Computed values

Task: estimate the r2SCAN result for Sr$_3$Ca$_3$Ga$_4$P$_8$ (strontium calcium gallium phosphide) in C2, no. 5.
Answer: E$_f$ -1.0 eV per atom

Q: What does r2SCAN+SOC give for intermetallic SrCa$_2$Au$_3$ in P4/mmm, no. 123?
A: The E$_f$ is -0.8 eV per atom.

Q: What does r2SCAN+rVV10 give for an atomically thin sheet of ZrHf$_3$SeTe$_7$ in Cm, no. 8 (thickness 1 layer) (remark: doubtful: it includes the strain energy of another functional's geometry)?
A: The E$_f$ is -1.0 eV per atom.

Q: What does r2SCAN+rVV10 give for intermetallic RuNi$_4$Al$_5$ in P4/mmm, no. 123?
A: The E$_f$ is -0.7 eV per atom.

Task: estimate the MACE-MPA-0 (machine-learned potential) result for BaCu$_2$HfSe$_4$ (barium copper hafnium selenide) in I222, no. 23.
Answer: E$_f$ -1.0 eV per atom

Q: What does LDA give for HgZnS$_2$ (mercury zinc sulfide) in Pmn2$_1$, no. 31 (remark: doubtful: it includes the strain energy of another functional's geometry)?
A: The E$_f$ is -0.5 eV per atom.

Q: What does PBEsol+D3(BJ) give for Sn$_2$S$_2$SeTe in Pm, no. 6 (remark: doubtful: it includes the strain energy of another functional's geometry)?
A: The E$_f$ is -0.4 eV per atom.

Q: What does PBEsol give for HgCd$_4$STe$_4$ in R3m, no. 160?
A: The E$_f$ is -0.4 eV per atom.

Q: What does r2SCAN give for intermetallic Ni$_3$Pt in P6$_3$/mmc, no. 194?
A: The E$_f$ is -0.1 eV per atom.

Task: estimate the SCAN+rVV10 result for intermetallic Ag$_5$Cu$_4$ in P31m, no. 157 (remark: doubtful: it includes the strain energy of another functional's geometry).
Answer: E$_f$ 0.1 eV per atom

Q: What does PET-OMAD-S (machine-learned potential) give for Ba$_2$SrSnTe$_4$ (barium strontium tin telluride) in Amm2, no. 38?
A: The E$_f$ is -1.3 eV per atom.

Q: What does HSE06 give for Hf$_6$NO in R-3, no. 148 (remark: doubtful: it includes the strain energy of another functional's geometry)?
A: The E$_f$ is -1.2 eV per atom.

Q: What does r2SCAN+SOC give for InGa3As2Sb2 in Cmm2?
A: The E$_f$ is -0.3 eV per atom.

Q: What does PBEsol give for NbTaScYO$_8$ in P2, no. 3?
A: The E$_f$ is -3.3 eV per atom.

Q: What does r2SCAN give for In3TiSn2O6 in C2/m?
A: The E$_f$ is -1.5 eV per atom.

Task: estimate the SCAN+rVV10 result for BiBr3 in R-3.
Answer: E$_f$ -0.9 eV per atom
In the lab, BiBr3 (P21/c) shows a formation enthalpy of -276.1 kJ/mol (298 K).

Q: What does optB88-vdW give for GeScGaTe$_4$ in I-4, no. 82 (remark: doubtful: it includes the strain energy of another functional's geometry)?
A: The E$_f$ is -0.4 eV per atom.

Q: What does rVV10 give for an atomically thin sheet of NbSiSe in P4/nmm, no. 129 (thickness 1 layer)?
A: The E$_f$ is -0.5 eV per atom.

Task: estimate the r2SCAN result for intermetallic Ru$_4$FeGa$_5$ in P4/mmm, no. 123 (remark: doubtful).
Answer: E$_f$ -0.3 eV per atom

Q: What does LDA give for CoS$_2$Cl$_2$ in C2/m, no. 12 (remark: doubtful: it includes the strain energy of another functional's geometry)?
A: The E$_f$ is -0.7 eV per atom.

Q: What does PET-MAD-S 1.6 (machine-learned potential) give for Al$_8$In$_2$N$_8$SbAs in P-4, no. 81?
A: The E$_f$ is -0.8 eV per atom.

Task: estimate the vdW-DF-cx result for kagome-staircase nickel orthovanadate (remark: doubtful: it includes the strain energy of another functional's geometry).
Answer: E$_f$ -1.8 eV per atom

Task: estimate the PET-OMat-S (machine-learned potential) result for LaPt$_2$Ge (lanthanum platinum germanide) in Cmcm, no. 63.
Answer: E$_f$ -1.0 eV per atom

Task: estimate the WC result for zircon-type YAsO4 in I41/amd.
Answer: E$_f$ -2.4 eV per atom